Calculated properties

When Li4Ba5Cd2S9 [R3m, No. 160] is calculated with r2SCAN+rVV10, the enthalpy of formation is -1.77 eV per atom.
We ran r2SCAN meta-GGA on Ti4BeSi3 [I4/mcm, No. 140] and found that its enthalpy of formation is -0.62 eV per atom.
We ran optB86b-vdW on SbI [C2/m] and found that its enthalpy of formation is -0.19 eV per atom.
When MnPoBr6 [P-31c, No. 163] is calculated with r2SCAN+U+rVV10, the enthalpy of formation is -0.80 eV per atom.
When Cs2CrCl6 [I4/mmm, No. 139] is calculated with r2SCAN+U, the enthalpy of formation is -1.67 eV per atom.
We ran r2SCAN meta-GGA on FeGa2 [P4_2/mmc, No. 131] and found that its enthalpy of formation is -0.06 eV per atom.
When KMn4AsS3 [Cmcm] is calculated with r2SCAN meta-GGA, the enthalpy of formation is -0.98 eV per atom.
When ZrIBr [P-3m1] is calculated with r2SCAN+rVV10, the enthalpy of formation is -1.24 eV per atom.
When LiLaSnP2 [P2_1/m, No. 11] is calculated with r2SCAN meta-GGA, the enthalpy of formation is -0.96 eV per atom.
We ran r2SCAN meta-GGA on Rb2PbCl6 (rubidium hexachloroplumbate) [Fm-3m, No. 225] and found that its enthalpy of formation is -1.56 eV per atom. Measurements on it find a formation enthalpy of -1293 kJ/mol (single crystal, 298 K).
When KCuSe [P6_3/mmc, No. 194] is calculated with optB86b-vdW, the enthalpy of formation is -0.71 eV per atom.
We ran r2SCAN meta-GGA on CaC2 (calcium carbide) [Immm, No. 71] and found that its enthalpy of formation is 0.12 eV per atom. Experimentally, CaC2 (C11, I4/mmm) has a formation enthalpy of -59.8 kJ/mol, or -0.207 eV/atom (298 K).